Computed values

GFN1-xTB (tight binding) gives ordered GaP<sub>0.5</sub>As<sub>0.25</sub>Sb<sub>0.25</sub> in No. 25 an average volume per atom of 24.3 A^3/atom.